Simulation summary

PbGe₅ (#12) (uniaxially strained by -1.5% along [100]) was studied in DFT (PBE) (remark: doubtful), where its elastic strain energy equals 1.499 meV/atom.